Computed values

| crystal | case | method | remark | result |
|---|---|---|---|---|
| substitutional As at a site 2.1 Å below the Cu(111) surface | - | r2SCAN+rVV10 on rescaled rev-vdW-DF2 geometries | the same calculation in rev-vdW-DF2 missed its lab check on pure metals | As-on-Cu defect formation energy E_f (chemical potentials: gas-phase AsH₃ − 3/2 H₂ for As, elemental solid for Cu) -0.33 eV; E_seg (vs. equivalent site 4.1 Å deep, negative when this site is preferred) 0.03 eV |
| substitutional Si at the Ru site 2.1 Å below the Al/Ru-terminated RuAl(110) surface | - | r2SCAN+rVV10 on rescaled rev-vdW-DF2 geometries | the same calculation in rev-vdW-DF2 missed its lab check on pure metals; the slab may have a lower magnetic state | formation energy of substitutional Si on the Ru site (referenced to the elemental solids) 0.04 eV; E_seg (vs. equivalent site 4.2 Å deep, negative when this site is preferred) -0.67 eV |
| substitutional F at a site 2.1 Å below the Mo(110) surface | structural relaxation displaces fluorine from the site | rev-vdW-DF2 | this method missed its lab check on pure metals; metastable, as the impurity lies over 1 eV lower away from the site | formation energy of substitutional F on the Mo site relative to HF(g) − 1/2 H₂(g) and Mo(s) 3.62 eV; E_seg (vs. equivalent site 4.4 Å deep, negative when this site is preferred) -0.04 eV |
| P-doped Rh(100) (one substitutional P in the topmost layer) | - | r2SCAN+rVV10 on rescaled rev-vdW-DF2 geometries | the same calculation in rev-vdW-DF2 missed its lab check on pure metals | P-on-Rh defect formation energy E_f (chemical potentials: gas-phase PH₃ − 3/2 H₂ for P, elemental solid for Rh) -1.88 eV; E_seg (vs. equivalent site 3.7 Å deep, negative when this site is preferred) -1.64 eV |